DFT results

Within AM05, a substitutional zinc impurity at the copper site (next to 8 Al and 2 Ru) in Al8Cu2IrRu [P422] (1 out of 8) (remark: doubtful: it includes the strain energy of another functional's geometry) is found to have a substitution energy of 0.38 eV. Se substituting for Cl (site 1 of 2) in Na2CdSnCl6 [R3] (1 in 24) was studied in DFT (r2SCAN), where its substitution energy equals 2.39 eV. Ga substituting for Sn in AuIn3SnSb [Pmm2] (1 in 4) was studied in r2SCAN+D3(BJ) (remark: doubtful: it includes the strain energy of another functional's geometry), where its substitution energy equals -0.20 eV. Within MACE-MPA-0 (machine-learned potential), a substitutional palladium impurity at the copper site in BiCu4Ag [F-43m] (1 out of 16) is found to have a substitution energy of -0.59 eV. A substitutional strontium impurity at the calcium site in Au2CaBa [P4/mmm] (1 out of 8) was studied in hybrid DFT (HSE06) (remark: doubtful: it includes the strain energy of another functional's geometry), where its substitution energy equals 0.13 eV. Au substituting for Be in zinc-blende BeSe [F-43m] (1 in 27) was studied in PET-OMat-S (machine-learned potential), where its substitution energy equals 2.58 eV. Within MACE-MPA-0 (machine-learned potential), Cu substituting for Au in Pt3Au [Pm-3m] (1 in 8) is found to have a substitution energy of -0.60 eV. A substitutional scandium impurity at the tantalum site (site 1 of 3) in NbTa4Hf3C8 [P2/m] (1 out of 8) was studied in hybrid DFT (HSE06) (remark: doubtful: it includes the strain energy of another functional's geometry), where its substitution energy equals -0.31 eV. A substitutional niobium impurity at the titanium site in InRhIrTi [I-4m2] (1 out of 8) was studied in DFT (r2SCAN), where its substitution energy equals 0.99 eV. Within DFT (PBEsol), a substitutional silver impurity at the copper site in CuNaRb2F6 [Fm-3m] (1 out of 4) is found to have a substitution energy of 1.69 eV. Within DFT (PBEsol), a substitutional chromium impurity at the silicon site in zircon (ZrSiO4) (1 out of 8) is found to have a substitution energy of 3.79 eV. A substitutional rhodium impurity at the iridium site in Ir2MnV [P4/mmm] (1 out of 16) was studied in r2SCAN+rVV10 (remark: doubtful: it includes the strain energy of another functional's geometry), where its substitution energy equals 0.18 eV. Within r2SCAN+rVV10, Sn substituting for Mg in Ba3MgO [Pm-3m] (1 in 8) (remark: doubtful: it includes the strain energy of another functional's geometry) is found to have a substitution energy of -2.25 eV. Within DFT (PBEsol), a substitutional nitrogen impurity at the carbon site (next to 3 Si and 1 Ti) in Ti2NbSiC4 [P3m1] (1 out of 16) is found to have a substitution energy of -1.54 eV. Within DFT (r2SCAN), a substitutional nickel impurity at the iron site in FeB [Cmcm] (1 out of 12) is found to have a substitution energy of 0.29 eV. S substituting for O (4-fold site) in Mg2BiPO6 [Cmcm] (1 in 24) was studied in WC (remark: doubtful: it includes the strain energy of another functional's geometry), where its substitution energy equals 3.64 eV.